Simulation summary

We ran r2SCAN+rVV10 on a ferroelectric o-phase (Pca21) Hf₀.₅Zr₀.₅O₂ (111) layer between two grounded Ru (0001) contacts (6 cation planes thick, ordered alloy, hcp Ru strained to fit the film, abrupt single-domain model, polarization counted from cubic fluorite, with Sc in place of all the outermost cations and 1/2 O removed for each outermost cation at its top interface, polarized away from the top interface, at the interface that the polarization points toward) (remark: not checked against measurements) and found that its density of atomic contacts across the interface between film-side Hf and electrode-side Ru is 13.3 per nm², its shortest Hf(film)–Ru(electrode) distance is 3.01 Å and its average Hf–Ru contact length (Hf in the film, Ru in the electrode) is 3.31 Å.